formula	space group	functional	remark	result	experimental value
MnTe(0001) on a BaCu2S2(101) substrate	-	r2SCAN+rVV10 with HSE06 band edges	-	valence offset (film less substrate) 0.926 eV; conduction offset (film less substrate) -0.0408 eV	-
film of Pt(111) on CdAs2(100), lattice match 2	-	r2SCAN+rVV10 with HSE06 band edges	this method failed a lab check: a barrier's change between two metals on one substrate	electron barrier 0.0828 eV; hole barrier 0.827 eV	-
RbTmS2(10-14)/CuInSe2(110) junction	-	r2SCAN+rVV10	-	work of separation 0.568 J/m²; shortest distance across 2.29 Å; interface dipole -1.52 eV	-
film of cubic La(100) on CuGaSe2(101)	-	r2SCAN+rVV10 with HSE06 band edges	this method failed a lab check: a barrier's change between two metals on one substrate	electron barrier 0.00519 eV; hole barrier 1.36 eV	-
MnPd(101)/Si2N2O(110) junction	-	r2SCAN+rVV10	this method failed a lab check: work of separation	work of separation 1.93 J/m²	-
Pm-3m BaMoO3(110) on P6/mmm SrPd5(10-10)	-	r2SCAN+rVV10	-	work of separation 1.43 J/m²; shortest distance across 2.15 Å; contact potential -1.90 eV	-
Ar(100) on a MgS(100) substrate	-	r2SCAN+rVV10 with HSE06 band edges	-	valence offset (film less substrate) -5.35 eV; conduction offset (film less substrate) 1.23 eV	-
I4/mmm Bi2O2Te(101) on P63/mmc WSe2(0001), fit 2	-	r2SCAN+rVV10	-	work of separation 0.346 J/m²; shortest distance across 3.29 Å; interface dipole -0.544 eV	-
LaCu2(10-10)/MgTe(10-10) junction	-	r2SCAN+rVV10	-	shortest distance across 2.58 Å; interface dipole -0.567 eV	-
SrNbO3(010)/ThOS(001) junction	-	r2SCAN+rVV10	-	shortest distance across 2.59 Å; interface dipole -2.65 eV	-
ZrSi(001)/Ti(0001) junction, lattice match 2	-	r2SCAN+rVV10	-	work of separation 3.74 J/m²; shortest distance across 2.59 Å; contact potential -0.975 eV	-
SnS2(0001)/RbLaO2(0001) junction	-	r2SCAN+rVV10	-	work of separation 0.432 J/m²; shortest distance across 3.53 Å; interface dipole 3.58 eV	-
Fm-3m ZrO2(111) on Pn-3m Cu2O(111)	-	r2SCAN+rVV10 with HSE06 band edges	-	valence offset (film less substrate) -2.29 eV; conduction offset (film less substrate) 0.756 eV	-
Fm-3m Rb2S(110) on Fd-3m Si(110)	-	r2SCAN+rVV10 with HSE06 band edges	-	valence offset (film less substrate) -1.85 eV; conduction offset (film less substrate) -0.00615 eV	-
I4/mmm Pt2Si(112) on Cc Cu2SiSe3(010)	-	r2SCAN+rVV10	this method failed a lab check: work of separation	work of separation 1.48 J/m²	-
FeSi3/a-ZrO2 stack	-	r2SCAN with HSE06 band edges	a learned potential made the glass; doubtful	hole barrier 3.96 eV	-
YNi2(110)/ZnSnSb2(110) junction	-	r2SCAN+rVV10	this method failed a lab check: work of separation	work of separation 2.53 J/m²	-
Sb on AlP(110)	-	DFT (r2SCAN)	-	interface energy 0.773 J/m²	-
HfSiO4	I41/amd	DFT (r2SCAN)	-	density 6.95 g/cm³; energy above competing phases -40 meV/atom; cohesive energy 7.18 eV/atom	density = 6.97 g/cm³ (hafnon (zircon type))
AgAlSe2(110) on a Mg2NF(101) substrate	-	r2SCAN+rVV10 with HSE06 band edges	-	valence offset (film less substrate) 0.936 eV; conduction offset (film less substrate) -0.424 eV	-
ScSb(100)/bcc W(110) junction	-	r2SCAN+rVV10	-	work of separation 2.70 J/m²; shortest distance across 2.68 Å; contact potential -0.680 eV	-
SiO2(110) [I-42d] on a CaS(100) substrate	-	r2SCAN+rVV10 with HSE06 band edges	-	valence offset (film less substrate) -3.10 eV; conduction offset (film less substrate) 1.33 eV	-
AlSb/In0.5625Al0.4375As0.4375Sb0.5625 on InAs(001)	-	HSE06 + SOC	-	electron barrier from the first layer into the second -0.507 eV; hole barrier from the first layer into the second -0.0327 eV; calculated first layer's gap 1.42 eV; calculated second layer's gap 0.880 eV	-
WSe2(0001) on a SnS(100) substrate	-	r2SCAN+rVV10 with HSE06 band edges	-	valence offset (film less substrate) -0.477 eV; conduction offset (film less substrate) -0.290 eV	-